- SnZrPb2O6 [Amm2, no. 38], at 3 GPa: DFT-r2SCAN longest distance from O to its first shell of neighbours 2.151 Å, change in volume -2.026 %
- SiMo4Ge7 [Pm], +1.5% biaxial strain in the (001) plane: DFT-r2SCAN longest distance from Mo to its first shell of neighbours 2.862 Å, strain normal to the (001) plane -0.709 %
- Li2CuTeS3I [Cm], -1% biaxial strain in the (010) plane: DFT-PBEsol electron effective mass 0.35 electron masses
- NbHf3O8 [P2/m, no. 10]: DFT-r2SCAN formation energy -3.47 eV per atom
- Tl9Sb2AsS9 [P3m1, no. 156], +2% biaxial strain in the (11-20) plane: DFT-PBE strain normal to the (11-20) plane -1.252 %
- LaBiO3 [R3c, no. 161], at 2.5 GPa: DFT-PBE lattice constant a 6.259 Å, lattice constant c 14.93 Å, density 7.788 g/cm³, mean distance to the nearest neighbour 2.306 Å, mean distance from the La site to its 6 nearest neighbours 2.440 Å
- CdPbI4 [R-3m, no. 166]: DFT (LDA) formation energy -0.95 eV per atom
- Ga3AlAsP2Sb [Pmm2]: HSE06@PBE calculated band gap 1.20 eV
- Th2Ga [I4/mcm]: WC calculated band gap 0.00 eV
- Bi2Pt2YGd [R3m, no. 160]: DFT-PBEsol largest spin moment on one atom 6.815 μB
- YLuAlN3 [Imm2], at 4 GPa: DFT-PBE calculated smallest direct gap 1.167 eV
- WTaO5 [Amm2, no. 38]: vdW-DF formation energy -2.61 eV per atom